formula & symmetry & system & method & remark & result \\
\hline
W & Im-3m & Rh on W's site at the 1/2⟨111⟩ edge dislocation, Burgers vector 1/2⟨111⟩, line along ⟨112⟩, glide plane (110), one defect per 7.7 Å of line & PBEsol & - & distance from Rh to its nearest atom (in the bulk) 2.75 Å; Löwdin charge of Rh (in the bulk) 0.23 e \\
interstitial Rh in amorphous Al$_2$O$_3$ & - & total cell charge +1, mean over cells of the lowest-energy site & r2SCAN & this method missed its lab check; a learned potential made the glass & distance from Rh to its nearest atom 2.08 Å \\
interstitial Rh atom in amorphous hydrogenated silicon carbonitride, a-SiCN:H, containing 39 at.% H & - & total cell charge -1, mean over cells of the lowest-energy site & r2SCAN & this method missed its lab check; the glass is a bond-switching model & distance from Rh to its nearest atom 1.70 Å \\
silicon (Si) & Fd-3m, no. 227 & Rh_Si at the 90° Shockley partial, Burgers vector 1/6⟨112⟩, line along ⟨110⟩, glide plane (111), core structure: glide set, with the double-period reconstruction, one defect per 15.4 Å of line & r2SCAN & - & distance from Rh to its nearest atom (in the bulk, charge +1) 2.33 Å; Löwdin charge of Rh (in the bulk, charge +1) 0.17 e \\
an extra Rh atom in fluorosilicate glass (SiOF) with 7% F & - & charge +2, mean over cells' lowest sites & r2SCAN & this method missed its lab check; the glass is a bond-switching model & distance from Rh to its nearest atom 2.05 Å \\
one Rh interstitial in organosilicate glass (SiCOH) with one CH3 per Si & - & total cell charge -1, mean over cells of the lowest-energy site & r2SCAN & this method missed its lab check; the glass is a bond-switching model & distance from Rh to its nearest atom 1.88 Å \\
ruthenium metal (Ru) & P6$_3$/mmc, no. 194 & Rh replacing Ru at the 1/3⟨11-20⟩(0001) edge dislocation, b = 1/3⟨11-20⟩, line direction ⟨1-100⟩, slip plane (0001), one defect per 9.3 Å of dislocation line & PBEsol & - & distance from Rh to its nearest atom (in the bulk) 2.64 Å; Löwdin charge of Rh (in the bulk) 0.20 e \\
Al & Fm-3m & Rh on Al's site at the 1/2⟨110⟩ edge dislocation, Burgers vector 1/2⟨110⟩, line along ⟨112⟩, glide plane (111), one defect per 9.8 Å of line & PBEsol & - & distance from Rh to its nearest atom (in the bulk) 2.77 Å; Löwdin charge of Rh (in the bulk) 0.32 e \\
extra Rh atom in hydrogenated amorphous silicon carbide (SiC:H) with 42% H & - & total cell charge -1, mean over cells of the lowest-energy site & r2SCAN & this method missed its lab check; the glass is a bond-switching model & distance from Rh to its nearest atom 1.77 Å \\